Calculated properties

BeHg4Te5 (Cm), (010) surface, 6.7 Å film | r²SCAN | surface energy: 0.18 J/m²
CsTl2NbTe4 (cesium thallium niobium telluride) (I-42m), (100) surface plane, 20.5-Å-thick slab | PBEsol | calculated smallest direct gap: 1.215 eV